Compound  Symmetry  Theory  Result
TiTaC2  R-3m  r2SCAN, from the Fermi surface  ⟨ωp⟩ 6.28 eV
Rb2CdZn4As4  Cmcm  r²SCAN  enthalpy of formation -0.4 eV atom⁻¹